First-principles data

rhombohedral Ga2Hf5N3 in R-3m, rhombohedral, neutral Hf self-interstitial, supercell size: 40 atoms, reference: pure elements / DFT-r2SCAN / E_form 2.28 eV
RhNi4CuAl6 in Amm2, neutral Ni vacancy (site 1 of 4), 24-atom cell, from the pure elements / rVV10 (remark: doubtful: it includes the strain energy of another functional's geometry) / E_form 1.21 eV
hexagonal calcium nitride chloride in P63/mmc, hexagonal, neutral N vacancy, supercell size: 32 atoms, reference: pure elements / r²SCAN+D4 / E_form 4.61 eV
IrAgCu2Al4 in P3m1, neutral O interstitial, 32-atom cell, from the pure elements / MACE-MPA-0 (machine-learned potential) / E_form -2.90 eV
trigonal Al3Rh2 in P-3m1, trigonal, neutral Rh self-interstitial, 30-atom supercell, Al-rich conditions / r²SCAN+SOC (remark: doubtful: it includes the strain energy of another functional's geometry) / E_form -0.86 eV
tetragonal Au2Pd9Pt in P4/mmm, tetragonal, neutral Pd vacancy (site 3 of 4), supercell size: 24 atoms, reference: pure elements / PET-OMat-S (machine-learned potential) / E_form 0.98 eV
cubic AgF6Fr2K in Fm-3m, cubic, neutral F self-interstitial, supercell size: 30 atoms, reference: pure elements / r²SCAN+D4 / E_form 0.50 eV
tetragonal As3Ca6O2 in I4/mmm, tetragonal, neutral Ca self-interstitial, supercell size: 33 atoms, reference: pure elements / DFT-HSE06 (remark: doubtful: it includes the strain energy of another functional's geometry) / E_form -1.95 eV
trigonal AgAuIn3PtY3 in P3, trigonal, neutral Y self-interstitial, supercell size: 27 atoms, reference: pure elements / PET-OMAD-S (machine-learned potential) / E_form 3.57 eV
trigonal CZn in P-3m1, trigonal, neutral C vacancy, 36-atom supercell, C-rich conditions / rVV10 (remark: doubtful) / E_form 5.86 eV
trigonal NbSe8TaW2 in P3m1, trigonal, neutral Se vacancy (site 2 of 8), supercell size: 36 atoms, reference: pure elements / rev-vdW-DF2 (remark: doubtful: it includes the strain energy of another functional's geometry) / E_form 3.45 eV
tetragonal Al4IrNiRu4 in P4mm, tetragonal, neutral Ni on the Ir site, supercell size: 40 atoms, reference: pure elements / DFT-HSE06 (remark: doubtful: it includes the strain energy of another functional's geometry) / E_form 0.53 eV
trigonal N3TaW2 in P3m1, trigonal, neutral W vacancy (site 3 of 4), supercell size: 48 atoms, reference: pure elements / PET-OMat-S (machine-learned potential) / E_form 1.20 eV
orthorhombic CuMgO2 in Cmme, orthorhombic, neutral Cu vacancy, supercell size: 32 atoms, reference: pure elements / DFT-r2SCAN / E_form 0.85 eV
FrTl2Cl3 in I4/mmm, neutral Fr vacancy, 30-atom cell, from the pure elements / DFT-HSE06 (remark: doubtful: it includes the strain energy of another functional's geometry) / E_form 4.88 eV
tetragonal SbTiV2 in P42/mmc, tetragonal, neutral vanadium on the Ti site, supercell size: 32 atoms, reference: pure elements / DFT-PBEsol / E_form 0.15 eV
monoclinic GeKLaSe4 in P21, monoclinic, neutral Se vacancy (site 1 of 4), supercell size: 28 atoms, reference: pure elements / vdW-DF-C09 (remark: doubtful: it includes the strain energy of another functional's geometry) / E_form 1.66 eV
trigonal Pt4S4Se6Ti in P3m1, trigonal, neutral Ti self-interstitial, supercell size: 45 atoms, reference: pure elements / HSE06+D3(BJ) (remark: doubtful: it includes the strain energy of another functional's geometry) / E_form -1.41 eV
rhombohedral Cd2Hg2SSe3 in R3m, rhombohedral, neutral Se vacancy (next to 1 Cd and 3 Hg), supercell size: 32 atoms, reference: pure elements / DFT (LDA) (remark: doubtful: it includes the strain energy of another functional's geometry) / E_form 2.86 eV
tetragonal Ba4C2CuNaO10 in I-42m, tetragonal, neutral Ba self-interstitial, supercell size: 36 atoms, reference: pure elements / MACE-MPA-0 (machine-learned potential) / E_form 2.47 eV
triclinic BBe2H3O5 in P1, triclinic, neutral O vacancy (site 2 of 5), supercell size: 33 atoms, reference: pure elements / HSE06+D3(BJ) (remark: doubtful: it includes the strain energy of another functional's geometry) / E_form 7.33 eV
monoclinic C2GeSi4 in Cm, monoclinic, neutral H interstitial, supercell size: 42 atoms, reference: pure elements / DFT-HSE06 (remark: doubtful: it includes the strain energy of another functional's geometry) / E_form 0.44 eV
cubic AgCl6Fr2Sb in Fm-3m, cubic, neutral Cl self-interstitial, supercell size: 30 atoms, reference: pure elements / DFT-PBEsol / E_form 1.46 eV
tetragonal Ge4N8SiSn in I-4, tetragonal, neutral N vacancy (next to 2 Ge and 1 Si), supercell size: 28 atoms, reference: pure elements / DFT-PBEsol / E_form 3.13 eV
tetragonal Al2LaPtRh in P4/nmm, tetragonal, neutral Pt vacancy, supercell size: 30 atoms, reference: pure elements / MS-B86bl (remark: doubtful: it includes the strain energy of another functional's geometry) / E_form 3.40 eV
orthorhombic MoTa6W5 in Immm, orthorhombic, neutral Ta vacancy (next to 2 Mo and 6 W), supercell size: 24 atoms, reference: pure elements / r²SCAN+SOC (remark: doubtful: it includes the strain energy of another functional's geometry) / E_form 5.16 eV
CaTaPd6 in P4/mmm, neutral H interstitial, 32-atom cell, from the pure elements / DFT-HSE06 (remark: doubtful: it includes the strain energy of another functional's geometry) / E_form -0.22 eV
rhombohedral CI12Zr6 in R-3, rhombohedral, neutral H interstitial, supercell size: 38 atoms, reference: pure elements / DFT-PBEsol / E_form 0.25 eV
monoclinic pentacopper silicide in Cm, monoclinic, neutral Cu vacancy (site 1 of 5), 36-atom supercell, Cu-rich conditions / DFT (LDA) (remark: doubtful: it includes the strain energy of another functional's geometry) / E_form 0.89 eV
rhombohedral Al2AsB4N5 in R3, rhombohedral, neutral N vacancy (site 2 of 3), supercell size: 48 atoms, reference: pure elements / DFT-PBEsol / E_form 4.77 eV
cubic AgAuScY in F-43m, cubic, neutral Sc on the Au site, supercell size: 32 atoms, reference: pure elements / SevenNet-l3i5 (machine-learned potential) / E_form 1.93 eV
tetragonal InMg2Nb in P4/mmm, tetragonal, neutral Mg on the In site, supercell size: 32 atoms, reference: pure elements / DFT-r2SCAN / E_form 0.88 eV